DFT results

polar Pca2₁ ZrO2 with cation-site fractions of 12.5% Lu and 12.5% Ta, stress-free, one quasi-random Zr24Lu4Ta4O64 cell, lowest unconstrained path found for polarization reversal in 32 formula units; HSE06 on r2SCAN+rVV10 geometries; calculated E_g (at the transition state): 5.31 eV
the gas-phase dissociative electron attachment e⁻ + Si(SiH3)2 → Si(SiH3) + SiH3⁻; ωB97M-V//ωB97X-D3(BJ) (remark: not checked against measurements); reaction threshold energy from thermochemistry at 0 K: 1.29 eV